| crystal | system | theory | remark | result |
|---|---|---|---|---|
| amorphous HfO2 with 6.7 OH per nm² | MoO2Cl2 adsorbed on a full inhibitor layer of bis(dimethylamino)dimethylsilane (bound by SiMe2(NMe2)2 + H* → SiC4H12N* + C2H7N; 1.7 per nm²), less one molecule per cell,, 1.19 nm² cell | transition-state theory on r2SCAN+rVV10 | not checked against measurements; one patch of a glass that a learned potential made; with estimated vibrations | Arrhenius activation energy of molecular desorption (400 °C) 1.48 eV; log10 of the prefactor of molecular desorption in s⁻¹ (400 °C) 17.9; log10 of the rate constant of molecular desorption in s⁻¹ (250 °C) 3.7; log10 of the rate constant of molecular desorption in s⁻¹ (400 °C) 6.9; log10 of the rate constant of molecular desorption in s⁻¹ (550 °C) 8.9 |
| 0.50 ML O/Mo(110) in the (2×1) phase (3-fold hollow sites) | reaction MoF6 → MoF5* + F*, surface cell area 1.12 nm² | rev-vdW-DF2//r2SCAN+rVV10 | r2SCAN+rVV10 missed its lab check on barriers; from a constrained structure, not a true saddle; includes a rearrangement of the surface; its electronic state is in doubt | activation barrier (from the adsorbed state) 0.50 eV |
| bare TiN(100) surface | reaction RuCpEt(CO)2 → C9H9O2Ru* + H* (by C-H scission, with the H going to the surface's N; RuCpEt(CO)2 = dicarbonyl(cyclopentadienyl)(ethyl)ruthenium), 1.16 nm² supercell, gas pressure 10 Pa | transition-state theory on optB88-vdW//r2SCAN+rVV10 | r2SCAN+rVV10 missed its lab check on sticking probabilities; the product can fall back, so it assumes a further step that takes 1 s; with estimated vibrations | log10 of the net rate per site in s⁻¹, ignoring competing reactions (150 °C) -15.1; log10 of the net rate per site in s⁻¹, ignoring competing reactions (250 °C) -13.3; log10 of the net rate per site in s⁻¹, ignoring competing reactions (350 °C) -13.8; log10 of the net rate per site in s⁻¹, ignoring competing reactions (450 °C) -14.1 |
| a-SiO2 with a surface OH coverage of 4.1 per nm² | reaction O-H* + Ru(acac)2(CO)2 → O-Ru(acac)(CO)2* + Hacac (Ru(acac)2(CO)2 = bis(acetylacetonato)dicarbonylruthenium) at a full inhibitor layer of bis(dimethylamino)dimethylsilane (bound by SiMe2(NMe2)2 + H* → SiC4H12N* + C2H7N; 2.1 per nm²), 1.45 nm² supercell, gas pressure 10 Pa | transition-state theory on r2SCAN+rVV10 | not checked against measurements; from a constrained structure, not a true saddle; one patch of a glass that a learned potential made; the slab has a lower form; the top may be a constrained point on the way into the layer; with estimated vibrations | Arrhenius activation energy of the reaction from the adsorbed state (250 °C) 1.93 eV; log10 of the rate constant of the reaction from the adsorbed state in s⁻¹ (250 °C) -7.8; log10 of the reverse rate constant in s⁻¹ (250 °C) 6.2; log10 of the reaction probability per collision (250 °C) -19.9 |
| bare W(110) | reaction HfCl4 → HfCl3* + Cl* at a full inhibitor layer of octylphosphonic acid (bound by OctPO3H2 → PC8H18O3* + ½ H2; 5.4 per nm²), 1.48 nm² cell, gas at 10 Pa | transition-state theory on r2SCAN+rVV10 | not checked against measurements; a higher saddle may lie on the way; from a constrained structure, not a true saddle; includes a rearrangement of the surface; other bonds change too; the inhibitors move aside, over an unknown barrier; with estimated vibrations | log10 of the reverse rate constant in s⁻¹ (250 °C) -6.4 |
| Ru(0001) (clean surface) | dicobalt hexacarbonyl tert-butylacetylene adsorbed on a full inhibitor layer of butanethiol (bound by BuSH → C4H9S* + ½ H2; 5.7 per nm²), surface cell area 1.57 nm² | transition-state theory on r2SCAN+rVV10 | not checked against measurements; with estimated vibrations | log10 of the rate constant of molecular desorption in s⁻¹ (150 °C) 12.2 |
| amorphous Si3N4 with 4.3 F and 4.3 NH per nm² | reaction Ru(dmbd)(CO)3 → Ru(dmbd)(CO)2* + CO (Ru(dmbd)(CO)3 = tricarbonyl(2,3-dimethylbutadiene)ruthenium), 1.16 nm² cell, gas at 10 Pa | transition-state theory on r2SCAN+rVV10 | this method missed its lab check on sticking probabilities; a higher saddle may lie on the way; an unconfirmed saddle; an upper limit; its edge-sharing tetrahedra may be unusually reactive; one patch of a glass that a learned potential made; the slab has a lower form | Arrhenius activation energy of the reaction from the adsorbed state (250 °C) 1.75 eV; log10 of the prefactor of the reaction from the adsorbed state in s⁻¹ (250 °C) 13.4; log10 of the rate constant of the reaction from the adsorbed state in s⁻¹ (250 °C) -3.5; log10 of the reaction probability per collision (250 °C) -14.8 |
| Cu(111) (clean surface) | reaction Hf(NMe2)4 → C8H23HfN4* + H* (by C-H scission; Hf(NMe2)4 = tetrakis(dimethylamido)hafnium) at a full inhibitor layer of butanoic acid (bound by nPrCOOH → C4H7O2* + ½ H2; 6.1 per nm²), 1.48 nm² supercell, gas pressure 10 Pa | transition-state theory on rev-vdW-DF2//r2SCAN+rVV10 | not checked against measurements; a surface atom is drawn up, over an unknown barrier; from a constrained structure, not a true saddle; with estimated vibrations | log10 of the rate constant of the reaction from the adsorbed state in s⁻¹ (250 °C) -26.1 |